{"compound": "chalcopyrite ZnGeAs2", "space_group": "I-42d", "system": "Cr substituting for Ge, 1 in 8", "method": "DFT-r2SCAN", "lattice constant a [Å]": 5.672, "lattice constant c [Å]": 11.17, "mean distance from the doped site to its 4 nearest neighbours [Å]": 2.404, "change in volume per atom [%]": -0.306}
{"compound": "BaSrPdAl intermetallic", "space_group": "R3m, #160", "system": "(112̄0) facet, slab thickness = 6.6 Å", "method": "DFT-PBEsol", "density of states within about 0.2 eV of the Fermi level [states/eV per atom]": 0.993}
{"compound": "FeCo₇Ni₂ intermetallic", "space_group": "P1̄, #2", "system": "gold-for-cobalt substitution (next to 9 Co, 1 Fe and 2 Ni), sublattice concentration 1/21", "method": "vdW-DF-C09", "remark": "doubtful: it includes the strain energy of another functional's geometry", "substitution energy [eV]": 0.87}
{"compound": "Hf2NiGeSi", "space_group": "C2/m", "system": "(010) surface, 7.7 Å film", "method": "DFT-HSE06", "remark": "doubtful: it includes the strain energy of another functional's geometry", "surface energy [J/m²]": 2.43}